Computed values

Rb3AuSn4(100) surface (space group Pmmn), thickness t = 14.1 Å by DFT-HSE06 => computed band gap 0.9 eV
NbNiAl2 (space group I-4m2) by MS1 => computed band gap 0.0 eV
MgAuSb(110) surface (space group F-43m), thickness t = 13.7 Å by DFT-HSE06 => computed band gap 0.0 eV
In2Au2Sn (space group P-3m1), (0001) surface, 12.8 Å film by r²SCAN+SOC => computed band gap 0.0 eV
MnGaSn, (001) slab, roughly 12 Å in thickness, outermost Sn sites occupied by Ge by HISS => computed band gap 0.0 eV
YCu2Si2, (100) film, about 8 Å thick, with Au for the outermost Cu by HISS => computed band gap 0.0 eV
Ti5Ru4Pd(110) surface (space group P4/mmm), thickness t = 8.7 Å by EV93 => computed band gap 0.0 eV
SrPb3O4 (space group Pm-3m) by DFT (LDA) => computed band gap 0.0 eV
InGaAl2P4(100) surface (space group I-42m), thickness t = 5.6 Å by r²SCAN+rVV10 => computed band gap 1.3 eV
BaMg2Au(11-20) surface (space group R3m), thickness t = 7.2 Å by HISS => computed band gap 0.0 eV
LaPdSb2(100) surface (space group P4/nmm), thickness t = 4.5 Å by HSEsol => computed band gap 0.0 eV
Ta2W5 (space group C2/m) by HISS+SOC => computed band gap 0.0 eV
Si2GeSn (space group P2/m) by DFT (LDA) => computed band gap 0.0 eV
MgPbSnSe3(11-20) surface (space group P3m1), thickness t = 6.2 Å by WC => computed band gap 0.5 eV
TaNiAl2(110) surface (space group P4/mmm), thickness t = 6.0 Å by DFT-HSE06 => computed band gap 0.0 eV
Rb2PBr5, (100) film, about 12 Å thick (on the ordered crystal's own axes), with I for the outermost Br by DFT-HSE06 => computed band gap 2.8 eV
Zr6C2N, (101) slab, t_film ≈ 10 Å, surface ∥ parent {301}_tet by v2-sregTM => computed band gap 0.0 eV
GaGeSb(10-11) surface (space group R-3m), thickness t = 14.5 Å by HSE12 => computed band gap 0.0 eV
Mg3S2Se(010) surface (space group Cc), thickness t = 6.1 Å by DFT-PBEsol => computed band gap 2.8 eV
YFeGe2 (space group R-3m), (11-20) surface, 4.0 Å film by DFT-HSE06 (remark: not the ground state) => computed band gap 0.0 eV
AgTlI2 (space group I4/mcm), (100) surface, 8.2 Å film by sX-LDA => computed band gap 2.3 eV
Rh2Sn(110) surface (space group Pnma), thickness t = 8.4 Å by DFT-HSE06 => computed band gap 0.0 eV
BeCd2ZnTe4 (space group Cm) by DFT-HSE06 => computed band gap 1.9 eV
Sr2Mg2Zn3CuSi4 (space group Cm) by AM05 => computed band gap 0.0 eV